1T-TiSe2, neutral hydrogen interstitial, Ti-rich environment, 27 atoms per supercell | PBE+D3(BJ) | formation energy 0.74 eV
Ti4ZrN5 [C2/m, no. 12], neutral titanium vacancy defect (site 2 of 2), 30-atom cell, chemical potentials of the pure elements | GGA-PBE (remark: doubtful: it includes the strain energy of another functional's geometry) | formation energy 3.05 eV
In2Ga3Sb5 [P1], neutral Ga vacancy (site 2 of 3), 30-atom cell, from the pure elements | PET-OMat-S (machine-learned potential) | formation energy 1.92 eV
cubic AlN [F-43m, no. 216], neutral interstitial nitrogen, Al-rich environment, 32 atoms per supercell | r²SCAN | formation energy 8.79 eV
orthorhombic WP2, neutral phosphorus vacancy defect (5-fold site), W-rich environment, 36 atoms per supercell | GGA-PBE (remark: doubtful: it includes the strain energy of another functional's geometry) | formation energy 2.52 eV
cubic ZrO2 [Fm-3m, no. 225], neutral lithium interstitial, Zr-rich environment, 24 atoms per supercell | PET-OMat-S+D3(BJ) (machine-learned potential) | formation energy 0.83 eV
PtZrSi [F-43m, no. 216], neutral lithium interstitial, 24-atom cell, chemical potentials of the pure elements | LDA (remark: doubtful: it includes the strain energy of another functional's geometry) | formation energy 0.40 eV
Al2GaP2Sb [P3m1, no. 156], neutral gallium vacancy defect, 24-atom cell, chemical potentials of the pure elements | optB88-vdW (remark: doubtful: it includes the strain energy of another functional's geometry) | formation energy 2.82 eV
Co2HfSi2 [I4/mmm], neutral Si vacancy, under -1.5% of biaxial strain in the (001) plane (on the ordered crystal's own axes), 25-atom cell, from the pure elements | GGA-PBE | formation energy 3.27 eV
spinel Al2ZnS4, neutral aluminum vacancy defect, 28-atom cell, chemical potentials of the pure elements | LDA | formation energy 6.42 eV
CdInAlO4 [R3m], neutral Al-on-In antisite, 28-atom cell, from the pure elements | r2SCAN+rVV10 (remark: doubtful: it includes the strain energy of another functional's geometry) | formation energy -2.66 eV
Sc3In4GaBAl3N12 [P3], neutral Li interstitial, 24-atom cell, from the pure elements | GGA-PBEsol | formation energy 0.93 eV
tetragonal Ni2BaP4, neutral barium vacancy defect, 28-atom cell, chemical potentials of the pure elements | PET-OMat-S (machine-learned potential) | formation energy 3.67 eV
Ti4ZrHfN6 [P-1, no. 2], neutral titanium vacancy defect (site 1 of 2), 24-atom cell, chemical potentials of the pure elements | GGA-PBEsol (remark: doubtful: it relaxed to a cell whose proportions differ from the given one's by over 8%) | formation energy 3.84 eV
NbTaLi2O6 [R3, no. 146], neutral niobium-on-tantalum antisite defect, 40-atom cell, chemical potentials of the pure elements | GGA-PBE (remark: doubtful) | formation energy 0.71 eV
PbLi2GeS4 [I-42m, no. 121], neutral lead vacancy defect, 32-atom cell, chemical potentials of the pure elements | GGA-PBEsol | formation energy 3.54 eV